formula	space group	functional	magnetic moment [μ_B/atom]
manganese zinc arsenide (Mn<sub>2</sub>ZnAs<sub>2</sub>)	Cm	DFT-r2SCAN	0.0
LiAu<sub>2</sub> intermetallic	I4/mmm	DFT-r2SCAN	0.0